Computed values

With rev-vdW-DF2, we obtain for SiF2(ads) → SiF(ads) + F(ads) on the Ir(111) surface a stretched Si-F bond length in the TS geometry (bond breaking) of 2.47 Å, a modulus of the imaginary harmonic frequency of the transition structure on a rigid slab of 180 1/cm, a net charge on the adsorbate at the saddle point (Bader partitioning) of 0.52 e and a ZPE correction to E_a,fwd of -0.03 eV.
With rev-vdW-DF2, we obtain for SiF3I(ads) → SiF2I(ads) + F(ads) on C54-TiSi2(131) (Si/Ti termination, a < b < c) (remark: DFT didn't follow the whole path) a stretched Si-F bond length in the TS geometry (bond breaking) of 1.67 Å, a modulus of the imaginary harmonic frequency of the transition structure on a rigid slab of 141 1/cm, a net charge on the adsorbate at the saddle point (Bader partitioning) of -0.29 e and a ZPE correction to E_a,fwd of -0.02 eV.
Calculations on the splitting of adsorbed SiF3CH3 into adsorbed SiF2CH3 and one fluorine adatom on the silicon-terminated (10-11) plane of hexagonal MoSi2 with rev-vdW-DF2 yield a stretched Si-F bond length in the TS geometry (bond breaking) of 1.85 Å, a modulus of the imaginary harmonic frequency of the transition structure on a rigid slab of 140 1/cm, a net charge on the adsorbate at the saddle point (Bader partitioning) of -0.36 e and a ZPE correction to E_a,fwd of -0.03 eV.
Calculations on the reaction SiF2I* → SiFI* + F* on Si-terminated ZrSi2(021) (axes c < a < b) with rev-vdW-DF2 yield a stretched Si-F bond length in the TS geometry (bond breaking) of 2.04 Å, a modulus of the imaginary harmonic frequency of the transition structure on a rigid slab of 157 1/cm, a net charge on the adsorbate at the saddle point (Bader partitioning) of -0.87 e and a ZPE correction to E_a,fwd of -0.04 eV.